According to r²SCAN, an isolated La solute atom in hexagonal BaNi9As5 (P63/mmc, No. 194) (remark: it replaces Ba; with a chemical potential of -3.53 eV for the replaced atom) has a heat of solution with respect to the pure elemental solute of -3.77 eV.

At the r²SCAN level, an isolated Zn solute atom in trigonal Hf6CO (P-31c, No. 163) (remark: it replaces Hf; with a chemical potential of -0.06 eV for the replaced atom) shows a heat of solution with respect to the pure elemental solute of 1.63 eV.

At the r²SCAN level, an isolated Mn solute atom in orthorhombic LaIrIn2 (Cmcm, No. 63) (remark: it replaces In; with a chemical potential of -0.48 eV for the replaced atom) shows a heat of solution with respect to the pure elemental solute of -0.05 eV.

At the r²SCAN level, an isolated Si solute atom in orthorhombic CaPdIn2 (Cmcm, No. 63) (remark: it replaces In; with a chemical potential of -0.55 eV for the replaced atom) shows a heat of solution with respect to the pure elemental solute of -0.02 eV.

At the r²SCAN level, an isolated Sn solute atom in trigonal molybdenum hemicarbide (P-31m, No. 162) (remark: it replaces Mo; with a chemical potential of -0.02 eV for the replaced atom) shows a heat of solution with respect to the pure elemental solute of 2.86 eV.

At the r²SCAN level, an isolated Si solute atom in rhombohedral ScB9N (R-3m, No. 166) (remark: it replaces Sc; with a chemical potential of -3.3 eV for the replaced atom) shows a heat of solution with respect to the pure elemental solute of 1.76 eV.

At the r²SCAN level, an isolated Sc solute atom in orthorhombic trititanium aluminide (Pmmn, No. 59) (remark: it replaces Ti; with a chemical potential of -0.11 eV for the replaced atom) shows a heat of solution with respect to the pure elemental solute of 0.22 eV.

At the r²SCAN level, a dilute Cu solute in CoPd (Cmcm) (remark: it replaces Co; with a chemical potential of 0.0 eV for the replaced atom) shows a heat of solution with respect to the pure elemental solute of 0.03 eV.

According to r²SCAN, dilute O incorporated on the B sublattice in cubic Ta3Ni20B6 (Fm-3m, No. 225) (remark: with a chemical potential of -1.15 eV for the replaced atom) has a heat of solution with respect to the pure elemental solute of 0.32 eV.

At the r²SCAN level, an isolated P solute atom in tetragonal FeNi8 (I4/mmm, No. 139) (remark: it replaces Fe; with a chemical potential of -0.54 eV for the replaced atom) shows a heat of solution with respect to the pure elemental solute of -0.88 eV.

According to r²SCAN, an isolated Cu solute atom in awaruite (FeNi3) (remark: it replaces Fe; with a chemical potential of -0.51 eV for the replaced atom) has a heat of solution with respect to the pure elemental solute of -0.01 eV.

At the r²SCAN level, an isolated Si solute atom in hexagonal ZrCoGa (P-62m, No. 189) (remark: it replaces Ga; with a chemical potential of -0.96 eV for the replaced atom) shows a heat of solution with respect to the pure elemental solute of -1.51 eV.

At the r²SCAN level, an isolated Si solute atom in hexagonal TbAgPb (P63mc, No. 186) (remark: it replaces Pb; with a chemical potential of -0.69 eV for the replaced atom) shows a heat of solution with respect to the pure elemental solute of -0.67 eV.

According to r²SCAN, a dilute La solute in B2 FeCo (Pm-3m) (remark: it replaces Fe; with a chemical potential of -0.43 eV for the replaced atom) has a heat of solution with respect to the pure elemental solute of 4.06 eV.

At the r²SCAN level, an isolated As solute atom in orthorhombic MnCoSi (Pnma, No. 62) (remark: it replaces Si; with a chemical potential of -0.52 eV for the replaced atom) shows a heat of solution with respect to the pure elemental solute of 0.13 eV.

According to r²SCAN, an isolated Si solute atom in eta-carbide-type Ti3Cu3O (remark: it replaces Cu; with a chemical potential of -0.02 eV for the replaced atom) has a heat of solution with respect to the pure elemental solute of -1.50 eV.

According to r²SCAN, an isolated Ir solute atom in tetragonal NiPdGe (P4/nmm, No. 129) (remark: it replaces Pd; with a chemical potential of -0.78 eV for the replaced atom) has a heat of solution with respect to the pure elemental solute of -0.38 eV.

According to r²SCAN, an isolated Co solute atom in tetragonal BaIn4 (I4/mmm, No. 139) (remark: it replaces In; with a chemical potential of -0.3 eV for the replaced atom) has a heat of solution with respect to the pure elemental solute of 0.88 eV.

According to r²SCAN, an isolated Si solute atom in L21 Co2MnGa (remark: it replaces Ga; with a chemical potential of -0.43 eV for the replaced atom) has a heat of solution with respect to the pure elemental solute of -1.61 eV.

At the r²SCAN level, an isolated As solute atom in orthorhombic Ru2Si (Pnma, No. 62) (remark: it replaces Si; with a chemical potential of -1.32 eV for the replaced atom) shows a heat of solution with respect to the pure elemental solute of -0.35 eV.

According to r²SCAN, an isolated Mn solute atom in η-AuSn4 (Ccce, No. 68) (remark: it replaces Sn; with a chemical potential of 0.0 eV for the replaced atom) has a heat of solution with respect to the pure elemental solute of 0.04 eV.

According to r²SCAN, an isolated Mn solute atom in hexagonal NbCrGe (P-62m, No. 189) (remark: it replaces Cr; with a chemical potential of 0.0 eV for the replaced atom) has a heat of solution with respect to the pure elemental solute of -0.45 eV.

At the r²SCAN level, an isolated Mn solute atom in tetragonal SrPdSn3 (I4mm, No. 107) (remark: it replaces Pd; with a chemical potential of -1.14 eV for the replaced atom) shows a heat of solution with respect to the pure elemental solute of 0.43 eV.

At the r²SCAN level, an isolated Ga solute atom in orthorhombic nickel monogermanide (Pnma, No. 62) (remark: it replaces Ge; with a chemical potential of -0.23 eV for the replaced atom) shows a heat of solution with respect to the pure elemental solute of -0.46 eV.

According to r²SCAN, an isolated Co solute atom in η-Ti4Ni2O (remark: it replaces Ni; with a chemical potential of -0.94 eV for the replaced atom) has a heat of solution with respect to the pure elemental solute of -0.57 eV.

According to r²SCAN, a dilute Si solute in V2IrB2 (Pnnm) (remark: it replaces Ir; with a chemical potential of -0.35 eV for the replaced atom) has a heat of solution with respect to the pure elemental solute of 0.10 eV.

At the r²SCAN level, an isolated As solute atom in D024 TiPd3 (P63/mmc, No. 194) (remark: it replaces Ti; with a chemical potential of -2.16 eV for the replaced atom) shows a heat of solution with respect to the pure elemental solute of -0.23 eV.

According to r²SCAN, an isolated Cu solute atom in cubic ZrNi2Zn20 (Fd-3m, No. 227) (remark: it replaces Ni; with a chemical potential of -1.3 eV for the replaced atom) has a heat of solution with respect to the pure elemental solute of -0.49 eV.

According to r²SCAN, a dilute Mn solute in Mg2CoRh5B2 (P4/mbm) (remark: it replaces Co; with a chemical potential of -0.5 eV for the replaced atom) has a heat of solution with respect to the pure elemental solute of -1.33 eV.

According to r²SCAN, dilute vanadium incorporated on the Ta sublattice in θ-tantalum(III) nitride (P-6m2, No. 187) (remark: with a chemical potential of -1.59 eV for the replaced atom) has a heat of solution with respect to the pure elemental solute of -1.36 eV.

At the r²SCAN level, a dilute Sn solute in L12 FePt3 (Pm-3m) (remark: it replaces Fe; with a chemical potential of -0.96 eV for the replaced atom) shows a heat of solution with respect to the pure elemental solute of -1.08 eV.

At the r²SCAN level, an isolated Ga solute atom in hexagonal CaZnGe (P63/mmc, No. 194) (remark: it replaces Ge; with a chemical potential of -1.14 eV for the replaced atom) shows a heat of solution with respect to the pure elemental solute of -0.60 eV.